- As2TeS2 in Pnma: r2SCAN+rVV10 net spin moment 0.0 Bohr magnetons per atom
- AlTi3O6 in P21/c: DFT-r2SCAN ΔE_f -3.2 eV per atom
- GeRuO4 in P-42_1m: DFT-r2SCAN ΔE_f -1.5 eV per atom
- Cu9Mg8Fe3Sb4O27 in P321: r2SCAN+U density 5.11 g/cm^3, energy relative to competing phases 25 meV/atom
- Zn2FeScO5 in P63mc: r2SCAN+U net spin moment 0.0 Bohr magnetons per atom
- Ni2Al2O5 in P-1: r2SCAN+U volume per atom 9 A^3/atom
- Co2Mo5N8 in P2/m: DFT-r2SCAN ΔE_f -0.4 eV per atom
- Sn8SeS7 in R3: r2SCAN+rVV10 K_0 20 GPa
- MgBeTe2 in Pna2_1: r2SCAN+rVV10 density 4.36 g/cm^3, energy relative to competing phases 37 meV/atom, cohesive energy (E_coh) 3.39 eV per atom
- Cu2MnSnO4 in P2/m: r2SCAN+U density 5.81 g/cm^3, energy relative to competing phases 56 meV/atom
- V9Os3Ir2B22 in P-6m2: DFT-r2SCAN ΔE_f -0.6 eV per atom
- Mn2Co12P7 in P21/m: DFT-r2SCAN volume per atom 11 A^3/atom
- KSbO3-type Bi3Mn3O11: r2SCAN+U volume per atom 11 A^3/atom
- TiSb2O7 in P2_12_12, spin polarization neglected: r2SCAN+rVV10 density 6.04 g/cm^3, cohesive energy (E_coh) 5.09 eV per atom
- LiGeSe in P-3m1: DFT-PBEsol ΔE_f -0.6 eV per atom
- Ru3O4 in C2/m: DFT-r2SCAN volume per atom 12 A^3/atom
- Cs4RbAu4 in I4/m: DFT-r2SCAN (remark: the magnetic order is undecided) largest site-resolved magnetic moment 0.02 μB, magnetization 0.01 T, Fermi-level spin polarization magnitude 0.00 %
- TiTaNb3Te2Se6 in P63/mmc: DFT-PBEsol ΔE_f -0.9 eV per atom
- DyNiPtO4 in P-1: r2SCAN+U (remark: 4f moments left out; the magnetic order is undecided) net spin moment 0.1 Bohr magnetons per atom
- monoclinic bismuth chromite: r2SCAN+U ΔE_f -1.9 eV per atom
- Zr(HPO4)F2 in C2/m: r2SCAN+rVV10 ΔE_f -2.9 eV per atom
- CaCuGe3 in Cmmm: DFT-r2SCAN volume per atom 19 A^3/atom
- VB2O4 in Cc: r2SCAN+U K_0 169 GPa
- Ni2Cu3Bi3 in P3: r2SCAN+rVV10 largest site-resolved magnetic moment 0.83 μB, Fermi-level spin polarization magnitude 42 %